{"formula": "CuCl(110)", "case": "reaction Cu* + Cl* + 2 NH3(g) → Cu vacancy + CuCl(NH3)2(g) at a top Cu atom (originally bonded to 3 Cl), in-plane supercell area: 1.60 nm2", "xc": "ωB97M-V//r²SCAN+rVV10", "remark": "not checked against measurements; the whole slab distorted, so it may not be the real surface", "overall reaction energy per atom removed [eV]": 0.69}
{"formula": "bulk GaF3", "sg": "R-3c", "case": "etch reaction GaF3(s) + 2 THF(g) → GaF3(THF)2(g)", "xc": "r²SCAN+rVV10", "overall reaction energy per atom removed [eV]": 0.53}
{"formula": "FeF3(01-12) at its fivefold site", "case": "reaction Fe* + 3 F* + 3 HCl(g) → Fe vacancy + FeCl3(g) + 3 HF(g) at a top Fe atom (originally bonded to 5 F), 1.33 nm² cell", "xc": "rev-vdW-DF2//r²SCAN+rVV10", "remark": "r2SCAN+rVV10 missed its lab check on which materials etch", "overall reaction energy per atom removed [eV]": 2.83}
{"formula": "fluorinated α-Al₂O₃(0001) with 10.2 F/nm²", "case": "reaction Al* + 3 F* + Hdmae(g) → Al vacancy + AlF2(dmae)(g) + HF(g) (dmae = 2-dimethylaminoethoxide) at a top Al atom (originally bonded to 3 F and 3 O), reconstructed surface, 1.37 nm² cell", "xc": "rev-vdW-DF2//r²SCAN+rVV10", "remark": "r2SCAN+rVV10 missed its lab check on which materials etch; the surface has many rebuilt forms, and lower ones may exist", "overall reaction energy per atom removed [eV]": 3.30}
{"formula": "PdCl₂ bulk phase", "sg": "Pnnm", "case": "etch reaction PdCl2(s) + 2 CH3OH(g) → Pd(OCH3)2(g) + 2 HCl(g)", "xc": "r²SCAN+rVV10", "overall reaction energy per atom removed [eV]": 4.20}
{"formula": "α-AlF₃(01-12) with a single AlF₃ ad-unit", "case": "reaction Al* + 3 F* + THF(g) → AlF3(THF)(g) at the added Al atom (originally bonded to 5 F), in-plane supercell area: 1.92 nm2", "xc": "rev-vdW-DF2//r²SCAN+rVV10", "remark": "not checked against measurements", "overall reaction energy per atom removed [eV]": 1.25}
{"formula": "bulk MnCl2", "sg": "R-3m", "case": "etch reaction MnCl2(s) + 2 HI(g) → MnI2(g) + 2 HCl(g)", "xc": "RPBE//r²SCAN+rVV10", "remark": "only r2SCAN+rVV10 has a lab check's verdict", "overall reaction energy per atom removed [eV]": 0.63}
{"formula": "CrF3(01-12) at its fivefold site", "case": "reaction Cr* + 3 F* + HCl(g) → Cr vacancy + CrF2Cl(g) + HF(g) at a top Cr atom (originally bonded to 5 F), 1.27 nm² cell", "xc": "rev-vdW-DF2//r²SCAN+rVV10", "remark": "r2SCAN+rVV10 missed its lab check on which materials etch; includes a rearrangement of the surface; its electronic state is in doubt", "overall reaction energy per atom removed [eV]": 4.64}
{"formula": "ZnF₂(101)", "case": "reaction Zn* + 2 F* + Hacac(g) → Zn vacancy + ZnF(acac)(g) + HF(g) at a top Zn atom (originally bonded to 5 F), in-plane supercell area: 1.32 nm2", "xc": "HSE06-D3(BJ)//r²SCAN+rVV10", "remark": "r2SCAN+rVV10 missed its lab check on which materials etch", "overall reaction energy per atom removed [eV]": 2.93}
{"formula": "AgCl(100)", "case": "reaction Ag* + Cl* + THF(g) → Ag vacancy + AgCl(THF)(g) at a top Ag atom (originally bonded to 4 Cl), in-plane supercell area: 1.81 nm2", "xc": "ωB97M-V//r²SCAN+rVV10", "remark": "not checked against measurements; the whole slab distorted, so it may not be the real surface", "overall reaction energy per atom removed [eV]": 2.19}
{"formula": "InF3(01-12)", "case": "reaction In* + 3 F* + Hdmae(g) → In vacancy + InF2(dmae)(g) + HF(g) (dmae = 2-dimethylaminoethoxide) at a top In atom (originally bonded to 6 F), 1.17 nm² cell", "xc": "r²SCAN+rVV10", "remark": "this method missed its lab check on which materials etch", "overall reaction energy per atom removed [eV]": 4.17}
{"formula": "non-crystalline ZrF₄", "case": "reaction Zr* + 4 F* + 2 Si(CH3)3(OCH3)(g) → Zr vacancy + ZrF2(OCH3)2(g) + 2 SiF(CH3)3(g) at a top Zr atom (originally bonded to 6 F), in-plane supercell area: 1.39 nm2", "xc": "ωB97M-V//r²SCAN+rVV10", "remark": "r2SCAN+rVV10 missed its lab check on which materials etch; one site of one small amorphous model", "overall reaction energy per atom removed [eV]": 2.73}
{"formula": "β-ZrF4(100)", "case": "reaction Zr* + 4 F* + 2 PEt3(g) → Zr vacancy + ZrF4(PEt3)2(g) at a top Zr atom (originally bonded to 6 F), 1.54 nm² cell", "xc": "r²SCAN+rVV10", "remark": "not checked against measurements", "overall reaction energy per atom removed [eV]": 1.59}
{"formula": "fluorinated monoclinic ZrO2(-111), with 18.0 F per nm²", "case": "reaction Zr* + 4 F* + 3 Hdmae(g) → Zr vacancy + ZrF(dmae)3(g) + 3 HF(g) (dmae = 2-dimethylaminoethoxide) at a top Zr atom (originally bonded to 6 F; already out on the surface, 6.4 Å from its lattice site), in a rebuilt form of the surface, 1.33 nm² cell", "xc": "r²SCAN+rVV10", "remark": "this method missed its lab check on which materials etch; the surface has many rebuilt forms, and lower ones may exist; the surface is metastable, as it has a lower form", "overall reaction energy per atom removed [eV]": 2.57}
{"formula": "FeCl₂ bulk phase", "sg": "C2/m", "case": "etch reaction FeCl2(s) + 2 NH3(g) → FeCl2(NH3)2(g)", "xc": "rev-vdW-DF2//r²SCAN+rVV10", "remark": "only r2SCAN+rVV10 has a lab check's verdict", "overall reaction energy per atom removed [eV]": -0.05}
{"formula": "SnF₄ bulk phase", "sg": "I4/mmm", "case": "etch reaction SnF4(s) + NH3(g) → SnF3(NH2)(g) + HF(g)", "xc": "rev-vdW-DF2//r²SCAN+rVV10", "remark": "only r2SCAN+rVV10 has a lab check's verdict", "overall reaction energy per atom removed [eV]": 1.74}